## MgSiF6 (magnesium fluosilicate) (P-31c, No. 163)
DFT-r2SCAN results
energy spacing of the two uppermost valence bands: 0.00 eV

## NaTl2TmF6 (C2/m)
DFT-r2SCAN results
energy spacing of the two uppermost valence bands: 0.00 eV

## SrCa2BiP (P4/mmm, No. 123)
r2SCAN+rVV10 results
energy spacing of the two uppermost valence bands: 0.00 eV

## C16H19N2Sb (P-1)
r2SCAN+rVV10 results
energy spacing of the two uppermost valence bands: 0.00 eV

## C13H18N6O (P-1)
r2SCAN+rVV10 results
energy spacing of the two uppermost valence bands: 0.19 eV

## BaMgSnS4 (Fdd2)
r2SCAN+rVV10 results
energy spacing of the two uppermost valence bands: 0.00 eV

## Ag2HgBr3Cl (Cm)
r2SCAN+rVV10 results
energy spacing of the two uppermost valence bands: 0.06 eV

## Bi3ScS6 (P21/m, No. 11)
r2SCAN+rVV10 results
energy spacing of the two uppermost valence bands: 0.19 eV

## Rb2Pt(CO3)2 (C2/m)
DFT-r2SCAN results
energy spacing of the two uppermost valence bands: 0.52 eV

## Pb(AsF6)F (P-1, No. 2)
r2SCAN+rVV10 results
energy spacing of the two uppermost valence bands: 0.52 eV

## Fr2ThF6 (Immm, No. 71)
DFT-r2SCAN results
energy spacing of the two uppermost valence bands: 0.00 eV

## Rb2Na3IO6 (C2/m, No. 12)
DFT-r2SCAN results
energy spacing of the two uppermost valence bands: 0.00 eV

## Y2InCl7 (Pnma, No. 62)
r2SCAN+rVV10 results
energy spacing of the two uppermost valence bands: 0.00 eV

## Li6BiP (R-3m, No. 166)
DFT-r2SCAN results
energy spacing of the two uppermost valence bands: 0.00 eV

## SrHfTeO6 (P-31c)
DFT-r2SCAN results
energy spacing of the two uppermost valence bands: 0.00 eV

## Mg6SeS5 (C2/m)
DFT-r2SCAN results
energy spacing of the two uppermost valence bands: 0.00 eV

## MgAl2H8 (magnesium aluminium hydride) (P-3m1, No. 164)
r2SCAN+rVV10 results
energy spacing of the two uppermost valence bands: 0.00 eV

## C3H7CdNO6 (Pna21, No. 33)
r2SCAN+rVV10 results
energy spacing of the two uppermost valence bands: 0.00 eV

## ScInMo2O8 (P-3m1, No. 164)
r2SCAN+U results
energy spacing of the two uppermost valence bands: 1.06 eV

## C10H14N4S2 (P21/c)
r2SCAN+rVV10 results
energy spacing of the two uppermost valence bands: 0.00 eV

## NaSrInAs2 (C2/m, No. 12)
r2SCAN+rVV10 results
energy spacing of the two uppermost valence bands: 0.12 eV

## BaZnSbF7 (P21/c, No. 14)
DFT-r2SCAN results
energy spacing of the two uppermost valence bands: 0.00 eV

## CaSi (calcium monosilicide) (P212121, No. 19)
DFT-r2SCAN results
energy spacing of the two uppermost valence bands: 0.00 eV

## BaSn2O3 (Imma, No. 74)
DFT-r2SCAN results
energy spacing of the two uppermost valence bands: 0.99 eV

## K2TiI2Cl4 (I4/mmm, No. 139)
r2SCAN+rVV10 results
energy spacing of the two uppermost valence bands: 0.00 eV

## LiBi3O4Br2 (Amm2, No. 38)
DFT-r2SCAN results
energy spacing of the two uppermost valence bands: 0.24 eV

## Li2Ca5F12 (C2/m, No. 12)
DFT-r2SCAN results
energy spacing of the two uppermost valence bands: 0.01 eV

## TlCeCuSe3 (Cmcm, No. 63)
r2SCAN+rVV10 results
energy spacing of the two uppermost valence bands: 0.00 eV

## MgAu2F12 (P-4m2, No. 115)
r2SCAN+rVV10 results
energy spacing of the two uppermost valence bands: 0.00 eV

## InAlAs2 (R3m, No. 160)
r2SCAN+rVV10 results
energy spacing of the two uppermost valence bands: 0.00 eV

## Rb3DyCl6 (P21/c)
r2SCAN+rVV10 results
energy spacing of the two uppermost valence bands: 0.00 eV

## BiGeTe3 (P-31m)
r2SCAN+rVV10 results
energy spacing of the two uppermost valence bands: 0.58 eV